monoclinic Mg5 Ni2 Sc4 (No. 10) by r2SCAN meta-GGA → formation energy from the elements -0.19 eV per atom
monoclinic K<sub>4</sub>P<sub>2</sub>S<sub>6</sub>·4H<sub>2</sub>O (No. 14) by r2SCAN meta-GGA → formation energy from the elements -1.09 eV per atom
monoclinic P1 Te5 Ti4 (No. 12) by r2SCAN meta-GGA → formation energy from the elements -0.90 eV per atom
triclinic La4 O24 Te3 Ti5 (No. 1) by r2SCAN meta-GGA → formation energy from the elements -2.84 eV per atom
hexagonal Ba5 F1 Mn3 O12 (No. 176) by r2SCAN+U → formation energy from the elements -2.58 eV per atom
trigonal As1 Ga1 H1 K1 (No. 156) by r2SCAN meta-GGA → formation energy from the elements -0.51 eV per atom
orthorhombic F2 O5 Rb3 U2 (No. 63) by r2SCAN+U → formation energy from the elements -3.15 eV per atom
hexagonal Ga3 Ge2 La3 Zn1 (No. 189) by r2SCAN meta-GGA → formation energy from the elements -0.68 eV per atom
trigonal O9 Pu1 Rb3 U2 (No. 156) by r2SCAN+U → formation energy from the elements -3.04 eV per atom
tetragonal Au3 Ga1 Zn4 (No. 123) by r2SCAN meta-GGA → formation energy from the elements -0.15 eV per atom
tetragonal Al1 Ca2 Ge2 (No. 127) by r2SCAN meta-GGA → formation energy from the elements -0.57 eV per atom
NaNd(SO4)2 (P-1) by r2SCAN meta-GGA → formation energy from the elements -2.24 eV per atom